Simulation summary

Al<sub>2</sub>Ga<sub>3</sub>InN<sub>6</sub> (#156), Hg-on-Al substitution (site 1 of 2), 1 in 6 | DFT-PBE (remark: doubtful: it includes the strain energy of another functional's geometry) | substitutional energy 5.91 eV
Hg2ZnTe3 (C2) | r2SCANh | computed largest energy gap near the Fermi level 1.282 eV | computed HOMO-LUMO energy gap ΔE<sub>HL</sub> 1.282 eV
ordered Sn<sub>0.5</sub>Ge<sub>0.5</sub>Se<sub>2</sub> (#10), isolated sheet, 1 layer | PBE+D3(BJ) | electron affinity 5.49 eV
TiNbN2 (I41/amd), (001) surface, 6.4 Å film | DFT (r2SCAN) | surface formation energy 1.43 J m⁻²
B<sub>2</sub>NP (#160), neutral P monovacancy, 28-atom cell, from the pure elements | PET-OMat-S (machine-learned potential) | ΔE<sub>f</sub> 2.07 eV
ordered Ge<sub>0.875</sub>Si<sub>0.125</sub> (#156), P-on-Si substitution, 1 in 4 | PW91 (remark: doubtful) | net spin magnetisation per cell 0.025 μB | maximum local spin moment 0.005 μB
B<sub>2</sub>C<sub>2</sub>Y (#127), Sc-on-Y substitution, 1 in 8 | DFT (r2SCAN) | substitutional energy 0.56 eV
CdMgO<sub>6</sub>Zn<sub>4</sub> (#146), neutral interstitial Cu, 24-atom cell | DFT (LDA) | greatest distance moved by any host atom 1.690 Å
hexagonal graphite (C), substitutional Li dopant (site 1 of 2), 2.08% Li | rev-vdW-DF2 | computed HOMO-LUMO energy gap ΔE<sub>HL</sub> 0.000 eV
CsO<sub>6</sub>Os<sub>2</sub> (#141), H-on-O substitution, 1 in 24 | DFT (r2SCAN) | mean density of states in a window of roughly ±0.4 eV centred on E<sub>F</sub> 0.535 states/eV per atom
Ag<sub>2</sub>S (#224) | SevenNet-l3i5+D3(BJ) (machine-learned potential) | Γ-point frequency of the computational cell's topmost phonon branch 371.8 cm⁻¹
B<sub>2</sub>HfTa (#123), N-on-B substitution (next to 4 Hf and 2 Ta), 1 in 16 | DFT-PBEsol | mean density of states in a window of roughly ±0.4 eV centred on E<sub>F</sub> 0.305 states/eV per atom